DFT results

the reaction MoOF4* → MoF4* + O* on Mo(110) precovered with 14.3 Al per nm², 1.12 nm² cell; harmonic transition-state theory on optB88-vdW//rev-vdW-DF2 (remark: the same calculation in rev-vdW-DF2 missed its lab check on clean surfaces' barriers; the barrier may be far too high, as the path may not begin at the reactant's lowest pose; the barrier may be far too high, as the top wasn't joined to the reactant; no saddle, as the path falls straight to the products; may be too fast, as any rise to the separated fragments isn't counted); log10 of the reaction probability per collision from the gas (300 °C): 0.0
SiH(CH3)3* → Si(CH3)3* + H* on Ru(0001) precovered with 1.3 hfac nm⁻², 1.59 nm² cell, hfac: hexafluoroacetylacetonate; harmonic transition-state theory on rev-vdW-DF2 (remark: this method missed its lab check on clean surfaces' barriers; any barrier to entering the layer is left out; no saddle was found on the path; may be too fast, as any rise to the separated fragments isn't counted); log10 of the reaction probability per collision from the gas (300 °C, if the layer doesn't block it): 0.0